Calculated properties

## bare RuAl (110) substrate, surface Ru atom (bonded to 6 Al and 4 Ru, and to O of the adsorbate; 0.2 Å above the adsorbate-free surface's top heavy atom; one of 2 alike) beside intact adsorbed O2, coverage 1.00 per nm²
r²SCAN+rVV10 results
remark: at best metastable, as a reacted form is lower
d$_{min}$(Ru–Al): 2.61 Å
longest Ru–Al bond length: 2.77 Å
shortest Ru–Ru bond length: 2.86 Å
largest bond length d(Ru–Ru): 3.08 Å
Ru–O bond length to the adsorbate: 1.93 Å